Calculated properties

Within rev-vdW-DF2, AlB5N6 [Amm2] (at 2 GPa) is found to have a unit cell dimension a of 6.138 Å, a unit-cell edge length b of 2.589 Å, a c of 13.75 Å, a volumetric mass density of 2.509 g/cc, a mean distance to the closest neighbouring atom of 1.474 Å and a minimum first-shell distance around B of 1.376 Å. Within r²SCAN, LaSi2NbO8 [I-4m2, #119] (at the lattice parameters of YSi2NbO8) (remark: doubtful) is found to have a direction-averaged hole mass mh (harmonic mean) of 1.093 m₀. Within PBE+D3(BJ), CdHgAsCl [P3m1] is found to have a density of states N(E) averaged over approximately EF ± 0.2 eV of 0.161 states/eV per atom and an average electron speed at the Fermi level of 3.627 10⁵ m/s. Within PBEsol, TaSiC2 [P63mc, #186] is found to have a volume of 12.1 A^3/atom. lutetium gallium aluminum sulfide (LuGa2AlS6) [R3, #146] (biaxially strained by +3% in the (0001) plane) was studied in PBEsol, where its calculated direct band gap equals 1.090 eV. TaGe2Sb [P3m1] was studied in LDA, where its volume equals 23.5 A^3/atom. tungsten molybdenum oxide (WMoO6) [P4cc, #103] (biaxially strained by -2% in the (110) plane) was studied in PBEsol (remark: doubtful), where its direction-averaged hole mass mh (harmonic mean) equals 1.791 m₀. Within rSCAN, titanium niobium molybdenum nitride (TiNb2MoN4) [P3m1, #156] (biaxially strained by +1% in the (11-20) plane) is found to have a density of states N(E) averaged over approximately EF ± 0.2 eV of 0.358 states/eV per atom. Within SevenNet-l3i5 (machine-learned potential), NbMo intermetallic [Pm-3m, #221] is found to have a formation enthalpy of -0.14 eV per atom. hafnium tungsten silicide (HfWSi4) [Amm2, #38] (at the lattice parameters of TiWSi4) was studied in vdW-DF-cx, where its density of states N(E) averaged over approximately EF ± 0.2 eV equals 0.427 states/eV per atom. Nb3CN [R3m] was studied in PET-OMAD-S (machine-learned potential), where its B0 equals 230 GPa. barium strontium zirconium oxide (BaSrZr2O6) [Fm-3m, #225] (at the lattice parameters of BaCaZr2O6) was studied in PBE0@PBE, where its calculated direct band gap equals 5.851 eV.